Simulation summary

With rev-vdW-DF2 on r2SCAN+rVV10 geometries, we obtain for one F atom on free-standing single-layer 1H-WS₂ with an opposite-face S divacancy of minimal separation (remark: barely checked against measurements) an atomic binding energy at the strongest binding site (free-atom reference, exothermic positive) of 4.19 eV, a relative energy at the most stable site, ½ F₂ reference of -3.02 eV and a change in adsorption energy from the pristine sheet to the deepest site, negative if more strongly bound of -2.52 eV.

With RPBE on rescaled r2SCAN geometries, we obtain for the Cl-S pair (Cl on Mo's site and S on Mo's site) in Mo in Im-3m (108-site supercell, 4.49 Å apart, on lattice sites 4.46 Å apart, sharing 1 host neighbour) (remark: the same calculation in r2SCAN missed its lab check on indium's pairs in Cu and Ag; may not be converged with the k-mesh) a binding energy (positive for attraction) of -0.045 eV.

With RPBE on r2SCAN+rVV10 geometries, we obtain for one zirconium atom on an unsupported, defect-free monolayer of 1T-SnS₂ (remark: the same calculation in r2SCAN+rVV10 missed its lab check; may not be converged; a lower state that displaces an atom of the sheet isn't counted) an E_sheet + E_free atom − E_sheet+atom at the most stable site of 5.97 eV.

Calculations on the Pt-H pair (Pt on Ni's site and interstitial H) in NiSi in Pnma (MnP type structure, 96-site supercell, 3.73 Å apart, sharing no host neighbours, H beside 3 Ni and 2 Si) with r2SCAN (remark: not checked against measurements) yield a binding energy (positive for attraction) of 0.002 eV.